Simulation summary

formula	space group	system	method	result
tetragonal ReCaBa₂O₆	I4/m	(1 0 0)-oriented surface, 8.8 Å film	DFT-HSE06	density of states within about 0.2 eV of the Fermi level 0.337 states/eV per atom
hexagonal InPd	P6/mmm	Tl atom occupying an In lattice site (site 2 of 2), 1 in 18	DFT-HSE06	density of states within about 0.4 eV of the Fermi level 0.349 states/eV per atom
monoclinic AlMnB	C2/m	(0 1 0)-oriented surface, 4.4 Å film	DFT (LDA)	density of states within about 0.2 eV of the Fermi level 0.618 states/eV per atom; spin polarisation near the Fermi level -34.28 %; largest spin moment on one atom 2.682 μB
Zn10STe9	Cm	-	DFT-HSE06	energy of formation -0.63 eV/atom
orthorhombic NiLaO₃	Imma	-	HISS	largest spin moment on one atom 1.280 μB
rhombohedral CuAgF₆	R3̄	(112̄0)-oriented surface, 13.1 Å film	DFT-PBEsol	work function 8.75 eV
Cu2GaBS4	Ama2	-	PET-MAD-S 1.6 (machine-learned potential)	bulk modulus 87 GPa
tetragonal Zn₂HgSSe₂	I4̄m2	(1 0 0)-oriented surface, 8.0 Å film	DFT-PBEsol	surface energy 0.33 J/m2